DFT results

| crystal | symmetry | system | theory | electron affinity χ [eV] |
|---|---|---|---|---|
| ordered Cd$_{0.5}$Zn$_{0.5}$S | #160 | (11$\bar{2}$0) surface, 3.9 Å thick film | DFT-PBE | 3.43 |